DFT results

[rev-vdW-DF2 with HSE06 band edges] GaInZnO4 (R3m, rhombohedral), B substitutional on Ga, using elemental reference phases for the atomic chemical potentials (remark: not checked against measurements): formation energy ΔEf with the Fermi level at the center of the bandgap = 0.29 eV, lowest-formation-energy charge state at midgap = 0.00 e
[r²SCAN+rVV10] initially bare AlN(10-10), after replacing 1.1 N per nm² by 3 Br each, 0.93 nm² cell (remark: from a provisional projection): Br-Al ICOHP (avg.), added Br attached to 1 Al = -6.60 eV, mean Br-Al bond order (ICOBI) for added Br bonded to 1 Al = 0.86